DFT results

In4As3N (space group P-43m) | r²SCAN (remark: doubtful) | density of electronic states g(E) within roughly 0.2 eV on either side of the Fermi level 0.052 states/eV per atom
B2 ScRu (space group Pm-3m), -1.2% uniaxial strain along [001] | r²SCAN | density of electronic states g(E) within roughly 0.2 eV on either side of the Fermi level 0.845 states/eV per atom | average electron speed at the Fermi level 5.530 10⁵ m/s
CuRu (space group P-6m2) | rSCAN | density of electronic states g(E) within roughly 0.2 eV on either side of the Fermi level 1.208 states/eV per atom | average electron speed at the Fermi level 3.757 10⁵ m/s
CuRh (space group P-6m2) | GGA-PBEsol | density of electronic states g(E) within roughly 0.2 eV on either side of the Fermi level 1.408 states/eV per atom | average electron speed at the Fermi level 2.767 10⁵ m/s | spin polarization near the Fermi level -9.11 % | maximum local spin moment 0.211 Bohr magnetons
GePt2 (space group P6_3/mmc), P = 5 GPa | GGA-PBE | density of electronic states g(E) within roughly 0.2 eV on either side of the Fermi level 0.638 states/eV per atom
WAlN2 (space group P3m1), +1.2% biaxial strain in the (0001) plane | AM05 | density of electronic states g(E) within roughly 0.2 eV on either side of the Fermi level 0.679 states/eV per atom | average electron speed at the Fermi level 2.433 10⁵ m/s | elastic strain energy 4.219 meV/atom | average of the two in-plane principal stresses (tension taken as positive) 5.245 GPa
ordered Sn0.25Si0.25Ge0.5 (space group R-3m), (0001) in-plane biaxial strain of +0.75% | GGA-PBE | density of electronic states g(E) within roughly 0.2 eV on either side of the Fermi level 0.181 states/eV per atom | elastic strain energy 0.908 meV/atom | average of the two in-plane principal stresses (tension taken as positive) 0.766 GPa
Mo3NbN4 (space group Cmmm) | GGA-PBE | density of electronic states g(E) within roughly 0.2 eV on either side of the Fermi level 0.620 states/eV per atom
β-SiZr (space group Cmcm) | GGA-PBE | density of electronic states g(E) within roughly 0.2 eV on either side of the Fermi level 0.283 states/eV per atom
Li2MgSb (space group P4/mmm), at the lattice parameters of Li2MgBi | GGA-PBEsol | density of electronic states g(E) within roughly 0.2 eV on either side of the Fermi level 0.231 states/eV per atom | average electron speed at the Fermi level 8.031 10⁵ m/s
Fe4Co5Ni (space group Cmmm) | GGA-PBE | density of electronic states g(E) within roughly 0.2 eV on either side of the Fermi level 0.928 states/eV per atom | spin polarization near the Fermi level -62.58 % | maximum local spin moment 2.588 Bohr magnetons
Ti2TaWN4 (space group P3m1), +1.5% biaxial strain in the (0001) plane | GGA-PBE | density of electronic states g(E) within roughly 0.2 eV on either side of the Fermi level 0.416 states/eV per atom